Computed values

According to LAK + a Boltzmann-Landauer line model, a polycrystalline MnP-type NiSi line with an insulating liner 1 nm thick (trench twice as deep as wide, 295 K, diffuse walls, grain length a third of the conductor's width) (remark: not checked against measurements; some of the line model's inputs missed their lab checks; the grain boundaries' resistance may not be converged; the grain boundaries' resistance may depend on the cell) has a line resistance (12 nm trench width) of 3720 Ω/μm.
At the LAK + a Boltzmann-Landauer line model level, a polycrystalline CsCl-type IrAl interconnect line with no liner (trench twice as deep as wide, 295 K, diffuse walls, grains as long as the conductor is wide) (remark: not checked against measurements; some of the line model's inputs missed their lab checks; the grain boundaries' resistance may not be converged) shows a line resistance (8 nm trench width) of 12400 Ω/μm, a line resistance (10 nm trench width) of 6410 Ω/μm, a line resistance (15 nm trench width) of 1940 Ω/μm, a line resistance (20 nm trench width) of 835 Ω/μm and a line resistance (50 nm trench width) of 58.4 Ω/μm.
At the PBEsol + a Boltzmann-Landauer line model level, a polycrystalline hcp Ru interconnect line with a 1 nm nonconducting liner (trench twice as deep as wide, 295 K, diffuse walls, grain length a third of the conductor's width) (remark: not checked against measurements; some of the line model's inputs missed their lab checks; the grain boundaries' resistance may not be converged) shows a line resistance (12 nm trench width) of 1350 Ω/μm.
According to LAK + a Boltzmann-Landauer line model, a polycrystalline C11b WSi2 interconnect line with a 1 nm nonconducting liner (trench twice as deep as wide, 295 K, diffuse walls, grain length a third of the conductor's width) (remark: not checked against measurements; some of the line model's inputs missed their lab checks; the grain boundaries' resistance may depend on the cell; the grain boundaries' resistance may not be converged; another form of a grain boundary would change it) has a line resistance (12 nm trench width) of 26600 Ω/μm.
At the PBEsol + a Boltzmann-Landauer line model level, a polycrystalline fluorite CoSi2 interconnect line with a 1 nm nonconducting liner (trench twice as deep as wide, 295 K, diffuse walls, no grain boundaries) (remark: not checked against measurements; some of the line model's inputs missed their lab checks) shows a line resistance (12 nm trench width) of 660 Ω/μm.
According to r2SCAN + a Boltzmann-Landauer line model, a polycrystalline iridium (fcc) interconnect line with a 1 nm insulating liner (trench twice as deep as wide, 295 K, diffuse walls, no grain boundaries) (remark: not checked against measurements; some of the line model's inputs missed their lab checks; the functionals differ widely on the bulk resistivity) has a line resistance (12 nm trench width) of 312 Ω/μm.
At the r2SCAN + a Boltzmann-Landauer line model level, a polycrystalline fcc Al interconnect line with a 0.5 nm nonconducting liner (trench twice as deep as wide, 295 K, diffuse walls, grains as long as the conductor is wide) (remark: not checked against measurements; some of the line model's inputs missed their lab checks) shows a line resistance (8 nm trench width) of 1200 Ω/μm, a line resistance (10 nm trench width) of 607 Ω/μm, a line resistance (15 nm trench width) of 185 Ω/μm, a line resistance (20 nm trench width) of 82.5 Ω/μm and a line resistance (50 nm trench width) of 7.55 Ω/μm.
According to LAK + a Boltzmann-Landauer line model, a polycrystalline CsCl-type RhAl line with an insulating liner 1 nm thick (trench twice as deep as wide, 295 K, diffuse walls, grain length three times the conductor's width) (remark: not checked against measurements; some of the line model's inputs missed their lab checks; the grain boundaries' resistance may not be converged) has a line resistance (12 nm trench width) of 1460 Ω/μm.
At the r2SCAN + a Boltzmann-Landauer line model level, a polycrystalline fcc Cu interconnect line with a 1 nm nonconducting liner (trench twice as deep as wide, 295 K, diffuse walls, grain length three times the conductor's width) (remark: not checked against measurements; some of the line model's inputs missed their lab checks; the grain boundaries' resistance may not be converged; the grain boundaries' resistance may depend on the cell) shows a line resistance (12 nm trench width) of 296 Ω/μm.
At the PBEsol + a Boltzmann-Landauer line model level, a polycrystalline CsCl-type RuAl interconnect line with a 1 nm nonconducting liner (trench twice as deep as wide, 295 K, diffuse walls, grains as long as the conductor is wide) (remark: not checked against measurements; some of the line model's inputs missed their lab checks; the grain boundaries' resistance may not be converged; a grain boundary is taken without spin, though a magnetic state lies lower; another form of a grain boundary would change it) shows a line resistance (8 nm trench width) of 4050 Ω/μm, a line resistance (10 nm trench width) of 1900 Ω/μm, a line resistance (15 nm trench width) of 538 Ω/μm, a line resistance (20 nm trench width) of 234 Ω/μm, a line resistance (50 nm trench width) of 21.3 Ω/μm and a line resistance (12 nm trench width) of 1060 Ω/μm.
According to r2SCAN + a Boltzmann-Landauer line model, a polycrystalline gold (fcc) interconnect line with a 2 nm insulating liner (trench depth = 2 × width, 295 K, diffuse wall scattering, grains as long as the line is wide) (remark: not checked against measurements; some of the line model's inputs missed their lab checks; the functionals differ widely on the bulk resistivity; the grain boundaries' resistance may not be converged; the grain boundaries' resistance may depend on the cell) has a line resistance (10 nm trench width) of 1460 Ω/μm, a line resistance (15 nm trench width) of 329 Ω/μm, a line resistance (20 nm trench width) of 130 Ω/μm and a line resistance (50 nm trench width) of 10.1 Ω/μm.
At the PBEsol + spin-orbit coupling + a Boltzmann-Landauer line model level, a polycrystalline bcc W interconnect line with a 1 nm nonconducting liner (trench depth = 2 × width, 295 K, diffuse wall scattering, grains as long as the line is wide) (remark: not checked against measurements; some of the line model's inputs missed their lab checks) shows a line resistance (8 nm trench width) of 4840 Ω/μm, a line resistance (10 nm trench width) of 2250 Ω/μm, a line resistance (15 nm trench width) of 612 Ω/μm, a line resistance (20 nm trench width) of 258 Ω/μm, a line resistance (50 nm trench width) of 20.9 Ω/μm and a line resistance (12 nm trench width) of 1230 Ω/μm.
At the LAK + a Boltzmann-Landauer line model level, a polycrystalline fluorite NiSi2 interconnect line with a 1 nm nonconducting liner (trench twice as deep as wide, 295 K, diffuse walls, no grain boundaries) (remark: not checked against measurements; some of the line model's inputs missed their lab checks) shows a line resistance (12 nm trench width) of 1050 Ω/μm.
At the PBEsol + a Boltzmann-Landauer line model level, a polycrystalline C11b MoSi2 interconnect line with a 0.5 nm nonconducting liner (trench depth = 2 × width, 295 K, diffuse wall scattering, grains as long as the line is wide) (remark: not checked against measurements; some of the line model's inputs missed their lab checks; the grain boundaries' resistance may depend on the cell; the grain boundaries' resistance may not be converged) shows a line resistance (8 nm trench width) of 39100 Ω/μm, a line resistance (10 nm trench width) of 19000 Ω/μm, a line resistance (15 nm trench width) of 5340 Ω/μm, a line resistance (20 nm trench width) of 2220 Ω/μm and a line resistance (50 nm trench width) of 151 Ω/μm.
At the LAK + a Boltzmann-Landauer line model level, a polycrystalline silver (fcc) interconnect line with a 2 nm insulating liner (trench depth = 2 × width, 295 K, diffuse wall scattering, grains as long as the line is wide) (remark: not checked against measurements; some of the line model's inputs missed their lab checks; the grain boundaries' resistance may not be converged; the grain boundaries' resistance may depend on the cell) shows a line resistance (10 nm trench width) of 1320 Ω/μm, a line resistance (15 nm trench width) of 294 Ω/μm, a line resistance (20 nm trench width) of 114 Ω/μm and a line resistance (50 nm trench width) of 8.35 Ω/μm.
At the LAK + a Boltzmann-Landauer line model level, a polycrystalline rhodium (fcc) interconnect line with a 1 nm insulating liner (trench twice as deep as wide, 295 K, diffuse walls, grain length a third of the conductor's width) (remark: not checked against measurements; some of the line model's inputs missed their lab checks; the functionals differ widely on the bulk resistivity) shows a line resistance (12 nm trench width) of 883 Ω/μm.
At the r2SCAN + a Boltzmann-Landauer line model level, a polycrystalline C54 TiSi2 interconnect line with a 1 nm nonconducting liner (trench twice as deep as wide, 295 K, diffuse walls, no grain boundaries) (remark: not checked against measurements; some of the line model's inputs missed their lab checks) shows a line resistance (12 nm trench width) of 857 Ω/μm.
At the LAK + a Boltzmann-Landauer line model level, a polycrystalline bcc Mo interconnect line with a 1 nm nonconducting liner (trench twice as deep as wide, 295 K, diffuse walls, grains as long as the conductor is wide) (remark: not checked against measurements; some of the line model's inputs missed their lab checks; the grain boundaries' resistance may not be converged) shows a line resistance (8 nm trench width) of 3410 Ω/μm, a line resistance (10 nm trench width) of 1630 Ω/μm, a line resistance (15 nm trench width) of 470 Ω/μm, a line resistance (20 nm trench width) of 208 Ω/μm, a line resistance (50 nm trench width) of 19.8 Ω/μm and a line resistance (12 nm trench width) of 918 Ω/μm.
According to r2SCAN + a Boltzmann-Landauer line model, a polycrystalline CsCl-type NiAl line with an insulating liner 1 nm thick (trench twice as deep as wide, 295 K, diffuse walls, no grain boundaries) (remark: not checked against measurements; some of the line model's inputs missed their lab checks) has a line resistance (12 nm trench width) of 486 Ω/μm.